First-principles data

Compound	System	Theory	Remark	Result
α-cristobalite SiO2(101) with a surface Si–CH3 density of 4.9 nm⁻²	surface Si atom (bonded to 3 O, and to O of the adsorbate; 2.3 Å below the adsorbate-free surface's top heavy atom) beside reacted CO2 (turned into C2H3O2 (with CH3 from the slab, on Si)), adsorbed at an areal density of 0.61/nm²	PBEsol ΔSCF on r²SCAN+rVV10 geometries	its lab check passed, but had no case like this; other products may be lower	Si 2p3/2 core-level binding energy (CLBE, from the surface's pre-adsorption vacuum level, aligned to one measured peak) 107.59 eV; binding energy offset of the silicon 2p3/2 photoemission peak from the substrate's own peak 0.37 eV
bare Si(100), with buckled dimers (p(2×2))	surface Si atom (bonded to 3 Si, and to C of the adsorbate; 0.3 Å below the adsorbate-free surface's top heavy atom) beside reacted AlMe2(OiPr) (split into C4H10AlO (on Si) and CH3 (on Si)), coverage 0.85 per nm²	r²SCAN ΔSCF on r²SCAN+rVV10 geometries	its lab check passed, but had no case like this; other products may be lower	Si 2p3/2 core-level binding energy (CLBE, from the surface's pre-adsorption vacuum level, aligned to one measured peak) 104.46 eV; binding energy offset of the silicon 2p3/2 photoemission peak from the substrate's own peak 0.21 eV; ΔBE_initial(Si 2p3/2) vs. substrate peak 0.01 eV; final-state (screening) contribution to the Si 2p3/2 binding energy shift from the substrate line 0.20 eV
CoSi2(111) without adsorbates, its outer trilayer consisting of one Co plane between two Si planes	surface Si atom (bonded to 3 Co and 2 Si, and to O of the adsorbate; 0.2 Å below the adsorbate-free surface's top heavy atom) beside intact adsorbed CF3COOH, adsorbed at an areal density of 0.91/nm²	r²SCAN ΔSCF on r²SCAN+rVV10 geometries	its lab check passed, but had no case like this; at best metastable, as a reacted form is lower	Si 2p3/2 XPS peak position on a Fermi-referenced binding-energy scale calibrated with one measured line 99.76 eV; binding energy offset of the silicon 2p3/2 photoemission peak from the substrate's own peak 0.37 eV; ΔBE_initial(Si 2p3/2) vs. substrate peak 0.33 eV; final-state (screening) contribution to the Si 2p3/2 binding energy shift from the substrate line 0.04 eV
bare NiSi (010) substrate (Pnma axes, b < a, c)	surface Si atom (bonded to H, 4 Ni and Si; 0.1 Å above the adsorbate-free surface's top heavy atom) beside reacted SiH4 (split into SiH3 (on Ni and Si) and H (on Si)), adsorbed at an areal density of 0.89/nm²	RPBE ΔSCF on r²SCAN+rVV10 geometries	its lab check passed, but had no case like this; the thin slab distorts; the surface is metastable, as it has a lower form; other products may be lower	Si 2p3/2 XPS peak position on a Fermi-referenced binding-energy scale calibrated with one measured line 99.26 eV; binding energy offset of the silicon 2p3/2 photoemission peak from the substrate's own peak -0.41 eV